Computed values

## stibnite (Sb₂S₃), Te substituting for Sb (Te_Sb), site 4c at 0.03 0.25 0.17, in the growth that favours it most
r²SCAN+rVV10 with HSE06 band edges results
formation energy with Fermi level in mid gap: 0.40 eV